Within HSE06 hybrid DFT, substitutional Ba on the Zn site in indium gallium zinc oxide (ZnInGaO4) (space group R3m) is found to have a closest barium–oxygen distance, charge state +1 of 2.31 angstrom and a Δr(Ba) from the lattice site, q = +1 of 0.33 angstrom.